Simulation summary

diamond cubic Si (Fd-3m), Co on Si's site, charge -2, spin 3/2, about Td symmetry, nucleus: Si with 4 Si at 2.35 to 2.36 Å, 5.94 Å from the atom with the most spin, mean of 12 alike
functional: HSE
remark: sensitive to the k-mesh; the isotropic part lacks core polarization
isotropic hyperfine constant a(²⁹Si): -5.09 MHz
axial component b of the ²⁹Si hyperfine tensor (A∥ = a + 2b): -0.51 MHz

4H-SiC (P63mc), Mn on Si's site, 4H polytype, charge -1, spin 2, on the quasi-cubic site of Si, about Cs symmetry, nucleus: Si with 4 C at 1.83 to 1.90 Å, 3.09 Å from the atom with the most spin, mean of 2 alike, the higher in isotropic coupling's size of 2 such
functional: PBEsol on HSE06 geometries
remark: the isotropic part lacks core polarization
isotropic hyperfine constant a(²⁹Si): -10.4 MHz
axial component b of the ²⁹Si hyperfine tensor (A∥ = a + 2b): -0.64 MHz

β-Si$_3$N$_4$ (P6$_3$/m), O interstitial, charge -1, spin 1/2, about Cs symmetry, nucleus: Si with 1 O at 1.76 Å and 4 N at 1.77 to 1.92 Å, 1.76 Å from the atom with the most spin
functional: r2SCAN on HSE06 geometries
remark: this charge is never the stable one; the isotropic part lacks core polarization
isotropic hyperfine constant a(²⁹Si): 26.0 MHz
axial component b of the ²⁹Si hyperfine tensor (A∥ = a + 2b): -0.42 MHz